CuGaRh2 (Fm-3m, #225) by r²SCAN -> density 10.77 g/cm³, energy relative to competing phases -1 meV atom⁻¹, atomisation energy per atom 4.81 eV atom⁻¹, electronic DOS g(E_F) 0.80 per eV per atom
BKO4Si (Cm, #8) by HSE -> calculated bandgap energy 6.91 eV
BaLu2O5Zn (Pnma, #62) by DD-r2SCANH with spin-orbit coupling -> DD-r²SCANH direct–fundamental gap difference E_g,dir − E_g 0.00 eV
PdS3Si (C2/m, #12) by HSE -> calculated smallest valence-to-conduction band separation at the same k-point 2.61 eV